Computed values

Crystal & System & Functional & Remark & Result \\
\hline
O-deficient, Sc-doped monoclinic Hf0.5Zr0.5O2 (P21/c), 6.25% of cation sites holding Sc and 1.56% of O sites empty for charge neutrality & coherent with the (111) plane of the polar phase at 0% biaxial strain, in its own most stable orientation, one SQS supercell (Hf15Zr15Sc2O63) & r2SCAN+rVV10 & not checked against measurements; the monoclinic phase is strongly distorted & mean static permittivity (at fixed strain) 25.1; static permittivity normal to the film (at fixed strain, with its long axis at about 55° to the film's normal, its twofold axis at about 55° to the film's normal and the normal within its acute angle) 22.7; mean optical permittivity 4.68; lowest principal static permittivity (at fixed strain) 16.5; middle principal static permittivity (at fixed strain) 23.5; highest principal static permittivity (at fixed strain) 35.2 \\
perovskite LaScO3 & (001) film at -3% biaxial strain, space group P21/m, pseudocubic axes a ≤ b, single domain at 0 K and fixed strain & r2SCAN+rVV10 with PBEsol's Born charges and ε∞ & not checked against measurements & mean static permittivity 27.6; static permittivity normal to the film 34.1; static permittivity along a 23.5; static permittivity along b 25.3; static permittivity along c 34.1 \\
rutile TiO2 with 2 In for Ti and 1 O vacancy in 8 formula units & lowest arrangement found, stress-free, space group Imm2, the ideal rutile cell's axes a ≤ b, single domain at 0 K and fixed strain & r2SCAN+rVV10 with PBEsol's Born charges and ε∞ & this method missed its lab check; undoped rutile TiO2 comes out much too soft & mean static permittivity 34.0; static permittivity along a 34.6; static permittivity along b 34.6; static permittivity along c 32.8 \\
polar orthorhombic (Pca21) ZrO2 with Gd on 6.25% of the cation sites and compensating vacancies on 1.56% of the O sites & (001) film, -2% biaxial strain, one Zr30Gd2O63 SQS & r2SCAN meta-GGA & not checked against measurements & mean static permittivity (at fixed strain) 27.7; static permittivity normal to the film (at fixed strain) 36.1; mean optical permittivity 4.97; static permittivity along the long axis a (at fixed strain) 20.6; static permittivity along b (at fixed strain) 26.3; static permittivity along the polar axis c (at fixed strain) 36.1 \\
tetragonal (P42/nmc) HfO2 with Y on 18.8% of the cation sites and compensating vacancies on 4.69% of the O sites & stress-free, one quasi-random Hf26Y6O61 cell & r2SCAN meta-GGA & the same calculation in r2SCAN+rVV10 missed its lab check; the tetragonal cell is distorted, and is tetragonal only on average; linear only in small fields; nearer to cubic than to tetragonal & mean static permittivity (at fixed strain) 28.9; lowest principal static permittivity (at fixed strain) 25.8; middle principal static permittivity (at fixed strain) 26.9; highest principal static permittivity (at fixed strain) 34.1 \\
tetragonal-phase Hf0.5Zr0.5O2 with space group P42/nmc & coherent with the (111) plane of the polar phase at +1% biaxial strain, in its own most stable orientation, one SQS supercell (Hf16Zr16O64) & r2SCAN+rVV10 & this method missed its lab check; functionals disagree widely & mean static permittivity (at fixed strain) 73.8; static permittivity normal to the film (at fixed strain, with its fourfold axis at about 55° to the film's normal) 45.0; lowest principal static permittivity (at fixed strain) 17.4; middle principal static permittivity (at fixed strain) 62.9; highest principal static permittivity (at fixed strain) 141.1 \\
ZrO2 in the polar orthorhombic Pca2_1 structure with La replacing 3.12% and Al replacing 3.12% of the cations, charge-balanced by vacancies on 1.56% of the O sites & zero pressure, one Zr30LaAlO63 SQS & GGA-PBEsol & - & mean static permittivity (at fixed strain) 26.5; static permittivity along the long axis a (at fixed strain) 23.4; static permittivity along b (at fixed strain) 27.7; static permittivity along the polar axis c (at fixed strain) 28.4 \\
HfO2 in the polar orthorhombic Pca2_1 structure with Gd replacing 6.25% and Si replacing 3.12% of the cations, charge-balanced by vacancies on 1.56% of the O sites & zero pressure, one Hf29Gd2SiO63 SQS & r2SCAN meta-GGA & - & mean static permittivity (at fixed strain) 22.3; static permittivity along the long axis a (at fixed strain) 19.3; static permittivity along b (at fixed strain) 24.0; static permittivity along the polar axis c (at fixed strain) 23.8 \\
polar orthorhombic (Pca21) Hf0.5Zr0.5O2 with Ge on 6.25% of the cation sites & (111) film, +1% biaxial strain, one Hf15Zr15Ge2O64 SQS & DFT-LDA & not checked against measurements & mean static permittivity (at fixed strain) 24.5; static permittivity normal to the film (at fixed strain) 24.4; mean optical permittivity 5.28; static permittivity along the long axis a (at fixed strain) 20.0; static permittivity along b (at fixed strain) 27.0; static permittivity along the polar axis c (at fixed strain) 26.5 \\
anatase TiO2 with 1 Ga for Ti and 1 P for Ti in 16 formula units & lowest arrangement found, stress-free, space group P1, the ideal anatase cell's axes a ≤ b, single domain at 0 K and fixed strain & r2SCAN+rVV10 with PBEsol's Born charges and ε∞ & this method missed its lab check; the cell is polar, so this may be a frozen ferroelectric's response & mean static permittivity 38.9; static permittivity along a 45.8; static permittivity along b 48.3; static permittivity along c 22.7 \\
polar orthorhombic (Pca21) ZrO2 with Sc on 6.25% of the cation sites and compensating vacancies on 1.56% of the O sites & stress-free, one quasi-random Zr30Sc2O63 cell & r2SCAN meta-GGA & - & mean static permittivity (at fixed strain) 25.6; static permittivity along the long axis a (at fixed strain) 21.6; static permittivity along b (at fixed strain) 27.1; static permittivity along the polar axis c (at fixed strain) 28.2 \\
perovskite SrHfO3 with 1 Mg for Hf and 2 Nb for Hf in 8 formula units & lowest arrangement found, stress-free, space group P-1, pseudocubic axes a ≤ b ≤ c, single domain at 0 K and fixed strain & DFT-LDA & the same calculation in r2SCAN+rVV10 missed its lab check & mean static permittivity 34.2; static permittivity along a 34.9; static permittivity along b 35.9; static permittivity along c 31.8 \\
HfO2 in the tetragonal P42/nmc phase with 6.25% titanium substitution on the cation sublattice & zero pressure, one Hf30Ti2O64 SQS & r2SCAN meta-GGA & the same calculation in r2SCAN+rVV10 missed its lab check; the tetragonal cell is distorted, and is tetragonal only on average; the cell is held, and may deform if free & mean static permittivity (at fixed strain) 49.1; lowest principal static permittivity (at fixed strain) 18.6; middle principal static permittivity (at fixed strain) 59.5; highest principal static permittivity (at fixed strain) 69.3 \\
Al/Nb co-doped tetragonal HfO2 (P42/nmc) with 6.25% Al and 6.25% Nb on the cation sites & coherent with the (001) plane of the polar phase at 0% biaxial strain, in its own most stable orientation, one SQS supercell (Hf28Al2Nb2O64) & GGA-PBEsol & the same calculation in r2SCAN+rVV10 missed its lab check; the tetragonal cell is distorted, and is tetragonal only on average & mean static permittivity (at fixed strain) 24.7; static permittivity normal to the film (at fixed strain, with its fourfold axis in the film's plane) 29.8; lowest principal static permittivity (at fixed strain) 17.3; middle principal static permittivity (at fixed strain) 26.9; highest principal static permittivity (at fixed strain) 30.0 \\
rutile-phase TiO2 doped substitutionally with 1 Y in place of Ti and interstitially with 1 Li per 8 formula units & most stable of the configurations considered, sp. gr. P1, a ≤ b (ideal rutile axes), single domain at 0 K, cell fixed at its stress-free shape and volume & GGA-PBEsol & the same calculation in r2SCAN+rVV10 missed its lab check; the cell is polar, so this may be a frozen ferroelectric's response; undoped rutile TiO2 comes out much too soft & mean static permittivity 53.2; static permittivity along a 37.7; static permittivity along b 48.7; static permittivity along c 73.2 \\
(In, Ta) co-doped monoclinic HfO2 (P21/c) with 6.25% In and 6.25% Ta on the cation sites & zero pressure, one Hf28In2Ta2O64 SQS & GGA-PBEsol & - & mean static permittivity (at fixed strain) 18.8; lowest principal static permittivity (at fixed strain) 15.4; middle principal static permittivity (at fixed strain) 19.6; highest principal static permittivity (at fixed strain) 21.5 \\
tetragonal (P42/nmc) Hf0.5Zr0.5O2 doped with Ge on 3.12% of the cation sites, plus uncompensated vacancies on 1.56% of the O sites & zero pressure, one Zr16Hf15GeO63 SQS & r2SCAN+rVV10 & this method missed its lab check; the tetragonal cell is distorted, and is tetragonal only on average; functionals disagree widely; the atoms moved further after the cell was relaxed, which leaves some stress & mean static permittivity (at fixed strain) 35.4; lowest principal static permittivity (at fixed strain) 20.3; middle principal static permittivity (at fixed strain) 40.7; highest principal static permittivity (at fixed strain) 45.1 \\
TiO2 (anatase, 8 f.u. cell, 1 Hf in place of Ti) & (001) film coherently strained by -2% in plane, P-4, undistorted anatase frame with a ≤ b, monodomain at 0 K and fixed strain & r2SCAN+rVV10 with PBEsol's Born charges and ε∞ & this method missed its lab check & mean static permittivity 35.2; static permittivity normal to the film 24.9; static permittivity along a 40.4; static permittivity along b 40.4; static permittivity along c 24.9 \\
tetragonal (P42/nmc) phase of Hf0.5Zr0.5O2 doped with Ca on 6.25% of cation sites, with 3.12% of the O sites vacant for charge compensation & coherent with the (111) plane of the polar phase at +2% biaxial strain, in its own most stable orientation, one SQS supercell (Hf15Zr15Ca2O62) & DFT-LDA & the same calculation in r2SCAN+rVV10 missed its lab check; the tetragonal cell is distorted, and is tetragonal only on average & mean static permittivity (at fixed strain) 30.0; static permittivity normal to the film (at fixed strain, with its fourfold axis at about 55° to the film's normal) 23.9; lowest principal static permittivity (at fixed strain) 23.3; middle principal static permittivity (at fixed strain) 29.4; highest principal static permittivity (at fixed strain) 37.2 \\
TiO2 in the rutile structure with Nd on 2 of the Ti sites and 1 O site left vacant in 8 formula units & most stable of the configurations considered, sp. gr. P1, a ≤ b (ideal rutile axes), single domain at 0 K, cell fixed at its stress-free shape and volume & GGA-PBEsol & the same calculation in r2SCAN+rVV10 missed its lab check; the rutile cell is partly reconstructed; undoped rutile TiO2 comes out much too soft & mean static permittivity 25.7; static permittivity along a 23.1; static permittivity along b 22.2; static permittivity along c 31.7 \\
O-deficient, Sr-doped monoclinic HfO2 (P21/c), 3.12% of cation sites holding Sr and 1.56% of O sites empty for charge neutrality & coherent with the (001) plane of the polar phase at -2% biaxial strain, in its own most stable orientation, one SQS supercell (Hf31SrO63) & GGA-PBEsol & not checked against measurements & mean static permittivity (at fixed strain) 17.5; static permittivity normal to the film (at fixed strain, with its long axis along the film's normal and its twofold axis in the film's plane) 15.2; mean optical permittivity 4.94; lowest principal static permittivity (at fixed strain) 14.8; middle principal static permittivity (at fixed strain) 18.5; highest principal static permittivity (at fixed strain) 19.3 \\
perovskite-type CaTiO3 in which lanthanum replaces 1 of the calcium atoms and aluminum replaces 1 of the titanium atoms in 8 formula units & one SQS supercell relaxed to zero stress, P1 symmetry, apc ≤ bpc ≤ cpc, monodomain, fixed-strain response at T = 0 K & r2SCAN+rVV10 with PBEsol's Born charges and ε∞ & this method missed its lab check; a very soft mode makes the permittivity uncertain along one axis; functionals disagree over twofold along one direction; the cell is polar, so this may be a frozen ferroelectric's response; r2SCAN+rVV10 overestimates undoped CaTiO3's permittivity & mean static permittivity 249; static permittivity along a 204; static permittivity along b 331; static permittivity along c 213 \\
tetragonal (P42/nmc) phase of ZrO2 doped with Mg on 6.25% of cation sites, with 3.12% of the O sites vacant for charge compensation & coherent with the (001) plane of the polar phase at -2% biaxial strain, in its own most stable orientation, one SQS supercell (Zr30Mg2O62) & GGA-PBEsol & the same calculation in r2SCAN+rVV10 missed its lab check & mean static permittivity (at fixed strain) 43.2; static permittivity normal to the film (at fixed strain, with its fourfold axis along the film's normal) 21.9; lowest principal static permittivity (at fixed strain) 21.8; middle principal static permittivity (at fixed strain) 46.5; highest principal static permittivity (at fixed strain) 61.2 \\
monoclinic (P21/c) ZrO2 with Cr on 18.8% of the cation sites and compensating vacancies on 4.69% of the O sites & stress-free, one quasi-random Zr26Cr6O61 cell & GGA-PBEsol & the gap is narrow, which makes responses unsure & mean static permittivity (at fixed strain) 20.8; lowest principal static permittivity (at fixed strain) 17.6; middle principal static permittivity (at fixed strain) 22.3; highest principal static permittivity (at fixed strain) 22.5 \\